DFT results

r2SCAN gives La5Au3Al17 (space group I4mm) a states at the Fermi level of 0.27 per eV per atom.
r²SCAN+U shifted to the HSE06 gap predicts that NaNiAsO4 (space group R-3) has a refractive index at 589 nm (across c) of 1.74 and a refractive index at 589 nm (along c) of 1.72.
r2SCAN gives Eu2Ge (space group Pnma) a sunlight absorbed by an opaque piece of 57 %, a daylight through a 10 nm film of 28 %, a width of hyperbolic range of 0.00 eV and a mean interband ε2 from 800 to 2500 nm of 16.
r²SCAN+rVV10 predicts that BaAuBi (space group P-6m2) has a bulk modulus of 47 GPa.
r2SCAN predicts that YPd3B (space group P4mm) has a unscreened plasma energy of free electrons of 4.21 eV, a lowest plasmon of 7.87 eV, a plasmonic quality −ε1/ε2 at 633 nm of 0.07, a sunlight absorbed by an opaque piece of 41 %, a daylight through a 10 nm film of 22 % and a width of hyperbolic range of 0.00 eV.
r2SCAN gives NiCu5Au4 (space group P4/mmm) a permittivity at 633 nm (ε1) of -11 and a permittivity at 633 nm (ε2) of 11.
r2SCAN gives SrAgGaSn2 (space group I-4m2) an absorption of a small sphere in water (400 to 700 nm) of 13 μm²/μm³ and an absorption of a small sphere in water (700 to 1350 nm) of 5.4 μm²/μm³.
r2SCAN predicts that Ni9Rh2Cu (space group P4/mmm) has a magnetisation of 0.76 T and a spin polarisation at Fermi level of -67 %.